First-principles data

DFT (PBEsol) run on ordered Sn0.125Ge0.875 (space group P3m1), V_Sn^0 defect, periodic cell with 32 atoms finished: average outward displacement of the defect's nearest neighbors = -0.545 Å, max. displacement of host atoms = 0.638 Å
DFT (PBE) run on Mg2PCl (space group P3m1), neutral Mg vacancy (4-fold site), 36-atom cell finished: average outward displacement of the defect's nearest neighbors = 0.056 Å, max. displacement of host atoms = 0.148 Å
DFT (PBEsol) run on Fe1 In1 O3 (space group P6_3/mmc), V_In^0 defect, periodic cell with 30 atoms finished: average outward displacement of the defect's nearest neighbors = 0.215 Å, max. displacement of host atoms = 0.215 Å
r2SCAN meta-GGA run on Cd3 Mg1 O6 Zn2 (space group P3m1), Zn_Cd^0 defect (site 3 of 3), periodic cell with 48 atoms finished: average outward displacement of the defect's nearest neighbors = -0.188 Å, max. displacement of host atoms = 0.283 Å
DFT (PBE) run on Co3 Ge1 Si2 Ti3 (space group P31m), V_Si^0 defect, periodic cell with 27 atoms finished: average outward displacement of the defect's nearest neighbors = -0.110 Å, max. displacement of host atoms = 0.216 Å
DFT (PBE) run on ordered Mg0.5Cd0.5Al2O4 (space group F-43m), V_O^0 defect (next to 3 Al and 1 Cd), periodic cell with 28 atoms finished: average outward displacement of the defect's nearest neighbors = -0.107 Å, max. displacement of host atoms = 0.619 Å
DFT-LDA run on rock-salt TiN, V_N^0 defect, periodic cell with 54 atoms finished: average outward displacement of the defect's nearest neighbors = 0.085 Å, max. displacement of host atoms = 0.085 Å
DFT (PBE) run on ordered Mg0.25Cd0.5Zn0.25Te (space group P1), Cd_Zn^0 defect, periodic cell with 32 atoms finished: average outward displacement of the defect's nearest neighbors = 0.149 Å, max. displacement of host atoms = 0.156 Å
DFT (PBE) run on Hf1 N2 Ta1 (space group P-6m2), V_N^0 defect, periodic cell with 36 atoms finished: average outward displacement of the defect's nearest neighbors = 0.000 Å, max. displacement of host atoms = 0.074 Å
r2SCAN meta-GGA run on HfZrTiN3 (space group P3m1), neutral Zr-on-Hf antisite, 24-atom cell finished: average outward displacement of the defect's nearest neighbors = 0.038 Å, max. displacement of host atoms = 0.039 Å
DFT (PBE) run on Al4 Ga1 In1 N6 (space group P3m1), V_N^0 defect (site 2 of 6), periodic cell with 36 atoms finished: average outward displacement of the defect's nearest neighbors = 0.058 Å, max. displacement of host atoms = 0.088 Å
r2SCAN meta-GGA run on MgZn2O3 (space group P3m1), neutral O vacancy (site 5 of 6), 36-atom cell finished: average outward displacement of the defect's nearest neighbors = -0.219 Å, max. displacement of host atoms = 0.316 Å
r2SCAN meta-GGA run on ordered Ga0.5Al0.5Sb (space group Pm), V_Ga^0 defect (site 1 of 3), periodic cell with 24 atoms finished: average outward displacement of the defect's nearest neighbors = -0.161 Å, max. displacement of host atoms = 0.188 Å
r2SCAN meta-GGA run on ordered Zr0.2Ti0.8N (space group R-3m), V_Zr^0 defect, periodic cell with 40 atoms finished: average outward displacement of the defect's nearest neighbors = 0.038 Å, max. displacement of host atoms = 0.081 Å
DFT (PBEsol) run on θ-TaN (space group P-6m2), neutral N vacancy, under -1% of biaxial strain in the (0001) plane, 36-atom cell finished: average outward displacement of the defect's nearest neighbors = 0.006 Å, max. displacement of host atoms = 0.012 Å
PBE+D3(BJ) run on ordered W0.5Mo0.5OS (space group P-6m2), V_Mo^0 defect, periodic cell with 24 atoms finished: average outward displacement of the defect's nearest neighbors = 0.151 Å, max. displacement of host atoms = 1.204 Å